According to MACE-MPA-0 (machine-learned potential), EuCd<sub>2</sub>As<sub>2</sub> (space group P-3m1, no. 164) has a mean atomic volume of 25.5 Å3/atom.
At the PBE level, a neutral V<sub>Au</sub> center in maldonite (Au<sub>2</sub>Bi) (24-site supercell) shows an average DOS within approximately ±0.4 eV of the Fermi level of 0.289 states/eV per atom.
At the PBE level, a neutral Ga<sub>In</sub> center (site 2 of 3) in ordered In<sub>1.5</sub>Ga<sub>0.5</sub>O<sub>3</sub> (space group R3, no. 146) (40-site supercell) shows a mean outward displacement of first-shell atoms from the defect site of -0.118 Å and a maximum host-atom displacement of 0.162 Å.
According to r²SCAN, Ba<sub>6</sub>N<sub>2</sub>BiSb (space group P-6m2, no. 187) (remark: doubtful) has a static dielectric constant ε<sub>0</sub> of 35.0.
According to AM05, KLaTi<sub>2</sub>O<sub>6</sub> (space group Cm, no. 8) has a calculated largest energy gap near the Fermi level of 2.095 eV and a calculated occupied-unoccupied gap of 2.095 eV.
At the PBEsol level, Ni<sub>3</sub>Sn (space group Pmmn, no. 59) shows a unit-cell edge length a of 4.207 Å, a lattice constant b of 5.257 Å, a lattice parameter c of 4.493 Å, a crystal density of 9.855 g/cc, an average nearest-neighbor distance ⟨d<sub>NN</sub>⟩ of 2.524 Å and a min. internuclear distance of 2.501 Å.
At the PBE level, Co substituting for Pt in half-Heusler TiPtGe (space group F-43m) (1 in 8) shows a substitution energy of 1.08 eV.
At the r²SCAN level, the (11-20) surface of NiCu<sub>3</sub> (space group R-3m, no. 166) (d<sub>slab</sub> = 3.7 Å) shows a vacuum work function of 4.45 eV.
According to LAK, Zr<sub>3</sub>ScB<sub>2</sub>C<sub>4</sub> (space group Amm2, no. 38) (remark: doubtful: it includes the strain energy of another functional's geometry) has a formation energy per atom of -0.68 eV/atom.
According to PBE, CuO (space group P42/mmc) (remark: doubtful: it includes the strain energy of another functional's geometry) has a formation energy per atom of -0.56 eV/atom. Experimentally, CuO (tenorite, C2/c) has a formation enthalpy of -157.3 kJ/mol (298 K).
At the LDA level, Se8S (space group P1) shows a directionally averaged hole effective mass (harmonic mean) of 0.244 m₀.
According to PBEsol+D3, Al substituting for Si (site 6 of 6) in SiC (space group Cm) (1 in 12) (remark: doubtful) has a M<sub>tot</sub> per cell of 0.491 μB and a maximum site-projected spin moment of 0.084 μB.